First-principles data

tetragonal NbSc2Si2 in P4/mbm, point defect Hf_Sc, 1/12 substitution | r2SCAN meta-GGA | density of states within about 0.4 eV of the Fermi energy: 0.723 states/eV per atom
trigonal SnW3S7Se in P3m1, point defect V_S^0 (site 3 of 7), calculated in a cell of 36 atoms | HSE06 hybrid DFT (remark: doubtful: the cells may differ in a second way, such as a distortion that only some of them made, so their differences needn't come from the stated change) | density of states within about 0.4 eV of the Fermi energy: 0.010 states/eV per atom